Calculated properties

compound; theory; remark; result
hcp Tl(0001)/hexagonal Ru(0001) interface; r2SCAN+rVV10; -; "work of separation per unit area 2.35 J/m^2; minimum interfacial distance 2.72 Å; ΔΦ (Tl relative to Ru) -1.57 eV"
P63/m LaBr3(10-11) on F-43m GaAs(110), fit 3; r2SCAN+rVV10; -; "work of separation per unit area 0.368 J/m^2; minimum interfacial distance 2.55 Å; interfacial dipole 0.192 eV"
tetragonal ZnF₂(101) with a tetragonal TiSb₂(112) overlayer; r2SCAN+rVV10 with HSE06 band edges; this method failed a lab check: a barrier's change between two metals on one substrate; "Schottky barrier height for electrons 1.31 eV; Schottky barrier height for holes 4.84 eV"
orthorhombic Sb₂Se₃(101)/trigonal SrZn₂As₂(10-11) interface; r2SCAN+rVV10 with HSE06 band edges; -; "valence band discontinuity ΔEv (positive if higher in Sb₂Se₃) -1.12 eV; conduction band discontinuity ΔEc (positive if higher in Sb₂Se₃) -0.869 eV"